First-principles data

We ran r2SCAN+D3(BJ)-ATM on a neutral V$_\text{Cd}$ center (site 1 of 5) in Cd$_5$ZnS$_3$Se$_3$ in Pm (24-atom supercell, referenced to the pure elements) and found that its formation enthalpy is 4.11 eV.